Calculated properties

PBEsol gives GeGa₂S₄ (C2/m, no. 12) a volume of 19 A^3/atom.

r2SCAN predicts that aluminum titanium nitride (Al₂TiN₃) (Cmmm, no. 65) has a formation energy per atom of -1.5 eV per atom.

r2SCAN gives the Zr-Ir-Rh-Al compound Zr₃Ir₂RhAl₃ (P-62m, no. 189) a DOS within ~0.2 eV of E_F of 0.490 states/eV per atom.

r2SCAN predicts that YSbCu2Te4 (P2/m) has a formation energy per atom of -0.5 eV per atom.

PBEsol gives magnesium gold antimonide (MgAuSb) (F-43m, no. 216) (under biaxial strain of +2% in the (001) plane) a DOS within ~0.2 eV of E_F of 0.182 states/eV per atom, a mean magnitude of the group velocity on the Fermi surface of 6.977 10⁵ m/s, an E_strain of 4.469 meV per atom and a half-trace of the in-plane stress tensor (compression negative) of 1.604 GPa.

B1WC gives lead cadmium tin sulfide (Pb₃Cd₂Sn₃S₈) (Cm, no. 8) (remark: doubtful) a calculated minimum vertical band gap of 0.578 eV.

r2SCAN gives sigma-Ni₂P₂O₇ (remark: not the ground state) a hole effective mass m_h* harmonically averaged over directions of 1.615 m_e and a largest local spin magnetic moment μ_spin of 1.729 μ_B.

MACE-MPA-0 (machine-learned potential) predicts that layered LiCrO₂ (uniaxial strain ∥ [0001]: -1.6%) (remark: not the ground state) has a lowest optical-branch frequency at the BZ center (negative for an imaginary mode) of 164.8 cm^-1.

OFR2 gives the Mg-Mn-Ru-Ga compound MgMnRu₄Ga₂ (P4/mmm, no. 123) (P4/mmm ordering, 67% unlike pairs) a DOS within ~0.4 eV of E_F of 0.812 states/eV per atom, a spin polarization near E_F of 10.71 % and a largest local spin magnetic moment μ_spin of 2.578 μ_B.

r2SCAN gives the Zr-Ni-Sn compound ZrNi₂Sn (P6₃/mmc, no. 194) a ρ of 8.566 g/cm³, an average nearest-neighbor distance of 2.613 Å, a lattice constant a of 4.248 Å, a cell length c of 8.119 Å and a Sn-site bond length averaged over the 6 nearest neighbours of 2.562 Å. Experimentally, ZrNi2Sn (MnCu2Al type (Heusler), Fm-3m) has a density of 8.82 g/cm³ (X-ray density, X-ray powder diffraction).

optB88-vdW gives Rb2Sc2Bi2S (I4/mmm) a formation energy per atom of -1.1 eV per atom.

PBEsol+DMFT predicts that strontium nickel germanide (SrNiGe₃) (I4mm, no. 107) has a largest long-lived d-shell local moment in the paramagnetic state of 0.034 μ_B, a largest instantaneous d-electron local moment of 0.973 μ_B and a quasiparticle mass enhancement of 1.076.